Simulation summary

Q: What does optB86b-vdW give for AlN (F-43m)?
A: The bulk modulus is 199 GPa.
Measurements on AlN (hexagonal, P63mc) find a bulk modulus of 207.9 GPa.

Q: What does HSE06 give for V(Al)^{0} (site 1 of 4) in ordered Sc0.5Al0.5N (Pm, #6) (32-atom cell) (remark: doubtful)?
A: The theoretical widest gap near the Fermi level is 1.510 eV, the theoretical gap between filled and empty levels is 1.510 eV and the net spin moment of the cell is 1 μB.

Q: What does LDA give for ordered Ga0.625Al0.375N (R3m, #160)?
A: The theoretical widest gap near the Fermi level is 2.187 eV and the theoretical gap between filled and empty levels is 2.187 eV.

Task: estimate the SCAN+rVV10 result for the (010) surface of Ba2SeTe (Pmmn) (16.9 Å film) (remark: doubtful: it includes the strain energy of another functional's geometry).
Answer: surface energy 0.37 J/m²

Task: estimate the PBEsol result for Ba2IrGa (R3m, #160).
Answer: theoretical band gap 0.00 eV

Q: What does PBEsol+SOC give for Ru(Ti) in Ruddlesden-Popper Sr2TiO4 (1 in 5)?
A: The net spin moment of the cell is 1.986 μB, the largest spin moment on one atom is 1.314 μB and the largest orbital moment on one atom, in size is 0.002 μB.

Task: estimate the BLYP result for the (110) surface plane of ScHfCu (I4mm, #107) (11.1 Å film).
Answer: density of states within about 0.2 eV of the Fermi level 1.036 states/eV per atom

Q: What does PBEsol give for Nb(Ta)^{0} in TaNbSn (I4mm, #107) (27-atom cell, from the pure elements)?
A: The defect formation energy is -0.21 eV.

Task: estimate the HSE06+D3 result for InSiTe3 (C2/m, #12).
Answer: theoretical smallest direct gap 1.256 eV

Q: What does PBEsol give for a (100) slab of ZrIn3 (about 11 Å thick, with Al for the outermost In)?
A: The work function is 4.16 eV.

Task: estimate the HSE06 result for Mn(Sb) in famatinite Cu3SbS4 (1 in 4).
Answer: net spin moment of the cell 2.052 μB and largest spin moment on one atom 3.951 μB

Q: What does LDA give for V(Rh)^{0} in RhAu2Bi4 (C2/m, #12) (28-atom cell, from the pure elements) (remark: doubtful: it includes the strain energy of another functional's geometry)?
A: The defect formation energy is 0.49 eV.

Task: estimate the r2SCAN+SOC result for Zn(Ga)^{0} (5-fold site) in Sr2Zn4Ga3Ge (C222, #21) (30-atom cell).
Answer: density of states within about 0.4 eV of the Fermi level 0.356 states/eV per atom

Task: estimate the vdW-DF-cx result for the (001) surface of MgZrCo (Cmcm) (11.9 Å film).
Answer: work function 3.12 eV

Task: estimate the PBEsol result for Nb(Fe) (next to 4 Al and 4 Fe) in D03-ordered Fe3Al (1 in 24).
Answer: substitution energy 0.81 eV

Q: What does HISS give for Ca3ZrPd4 (P4/mmm)?
A: The density of states within about 0.4 eV of the Fermi level is 0.374 states/eV per atom.

Q: What does r²SCAN give for the (010) surface plane of MgIn2 (Cm, #8) (6.7 Å film)?
A: The density of states within about 0.2 eV of the Fermi level is 0.353 states/eV per atom.

Q: What does PET-OMat-S (machine-learned potential) give for Lu2Au2In (P4/mbm, #127)?
A: The volume is 22.5 Å³ per atom.

Task: estimate the HSE12s result for the (001) surface plane of Ag4ZnIn2 (C2/m, #12) (14.6 Å film).
Answer: theoretical band gap 0.00 eV

Q: What does BEEF-vdW give for PrRh3B2 (P6/mmm, #191)?
A: The net moment is 0.34 μB per atom.

Task: estimate the MACE-MPA-0 (machine-learned potential) result for SrZn2Al5 (Immm).
Answer: lowest optical phonon at the zone centre (negative if imaginary) 74.15 cm⁻¹

Q: What does MN15-L give for Pt(Ir) in A15 Nb3Ir (1 in 8)?
A: The density of states within about 0.4 eV of the Fermi level is 0.821 states/eV per atom.

Task: estimate the PBEsol result for the (100) surface plane of Mg4AgCu (I422, #97) (6.5 Å film).
Answer: theoretical band gap 0.00 eV

Q: What does PBEsol give for Fe6CoPt (P4/mmm)?
A: The density of states within about 0.4 eV of the Fermi level is 0.799 states/eV per atom, the spin polarisation near the Fermi level is -37.35 % and the largest spin moment on one atom is 2.686 μB.

Task: estimate the PBEsol result for Ba2CuAg3O4 (C2/m, #12).
Answer: energy of mixing from BaAg2O2 and BaCu2O2 in the I41/amd structure -3.115 meV/atom

Q: What does HSE06 give for the (11-20) surface plane of IrCo4Ag3 (P3m1, #156) (6.7 Å film)?
A: The density of states within about 0.2 eV of the Fermi level is 0.225 states/eV per atom, the spin polarisation near the Fermi level is 14.71 % and the largest spin moment on one atom is 2.266 μB.

Q: What does HSE06 give for Cd4MgS3Se2 (Cm, #8)?
A: The theoretical band gap is 2.20 eV.

Q: What does HSE12s give for Zr2VCo3 (R-3m, #166)?
A: The elastic constant C33 is 369.1 GPa, the elastic constant C44 is 44.18 GPa, the Poisson's ratio (Hill average) is 0.307, the longitudinal speed of sound in a polycrystal is 5.970 km/s, the transverse speed of sound in a polycrystal is 3.152 km/s and the elastic Debye temperature is 436.3 K.

Q: What does LDA give for Zr(Nb) in Ti2NbSn (P4_2/mmc, #131) (1 in 8) (remark: doubtful: it includes the strain energy of another functional's geometry)?
A: The substitution energy is -0.17 eV.

Q: What does PBEsol give for In(Si) in CsSiP2O7F (P2_1, #4) (1 in 4)?
A: The net spin moment of the cell is 1 μB and the largest spin moment on one atom is 0.105 μB.

Q: What does PBEsol give for MgPb2S2Se (P3m1, #156)?
A: The elastic constant C13 is 46.84 GPa, the elastic constant C33 is 96.31 GPa, the elastic constant C44 is 42.86 GPa, the Poisson's ratio (Hill average) is 0.285, the longitudinal speed of sound in a polycrystal is 3.909 km/s and the transverse speed of sound in a polycrystal is 2.144 km/s.

Q: What does r²SCAN give for the (110) surface of K2NaCrF6 (Fm-3m) (5.8 Å film)?
A: The ionization potential is 5.20 eV.